* Ba2O2F2 (space group #12): AFQMC on the volume (with the RPA's size correction) B0 (AFQMC) 70 GPa, V_AFQMC 17.89 Å3/atom, AFQMC volume correction -0.7 %